[DFT (PBE)] Ti3Mo5N8 (space group Pmm2, no. 25): formation energy = -0.9 eV per atom